First-principles data

crystal & system & theory & remark & overall reaction energy per atom removed [eV] \\
\hline
LaCl3 (10-10) surface & reaction La* + 3 Cl* + 2 C2H6(g) → La vacancy + LaCl(C2H5)2(g) + 2 HCl(g) at a top La atom (originally bonded to 8 Cl), surface area of 1.96 nm² per cell & ωB97M-V//r2SCAN+rVV10 & r2SCAN+rVV10 missed its lab check on which materials etch & 10.79 \\
(110)-oriented α-PdCl2 & reaction Pd* + 2 Cl* + NMe3(g) → Pd vacancy + PdCl2(NMe3)(g) at a top Pd atom (originally bonded to 4 Cl), surface area of 1.55 nm² per cell & r2SCAN+rVV10 & not checked against measurements & 3.38 \\
(11-20)-oriented α-AlF3 & reaction Al* + 3 F* + 2 HBr(g) → Al vacancy + AlFBr2(g) + 2 HF(g) at a top Al atom (originally bonded to 5 F), surface area of 1.39 nm² per cell & HSE06-D3(BJ)//r2SCAN+rVV10 & r2SCAN+rVV10 missed its lab check on which materials etch & 4.18 \\
fluorinated α-Al2O3 (0001) surface with an F coverage of 15.3 nm⁻² & reaction Al* + 3 F* + 3 Hdmae(g) → Al vacancy + Al(dmae)3(g) + 3 HF(g) (dmae = 2-dimethylaminoethoxide) at a top Al atom (originally bonded to 3 O and 3 F), surface area of 1.37 nm² per cell & HSE06-D3(BJ)//r2SCAN+rVV10 & r2SCAN+rVV10 missed its lab check on which materials etch & 4.40 \\